[revPBE] SnHfSi2O8 (I-4m2), neutral antisite Si on the Sn sublattice (Si_Sn), 48-atom cell, from the pure elements (remark: doubtful: it includes the strain energy of another functional's geometry): formation enthalpy = -0.68 eV
[PET-OMAD-S (machine-learned potential)] Ge5Si2C (P3m1), neutral Si vacancy (next to 4 Ge), under -0.5% of biaxial strain in the (0001) plane (on the ordered crystal's own axes), 32-atom cell, from the pure elements: formation enthalpy = 1.64 eV